DFT results

## Mg$_{2}$Zn$_{2}$Se$_{3}$S [C2]
DFT-LDA results
remark: doubtful: it includes the strain energy of another functional's geometry
energy of mixing from MgZnSe2 and MgZnS2 in the I-42d structure: 3.703 meV/atom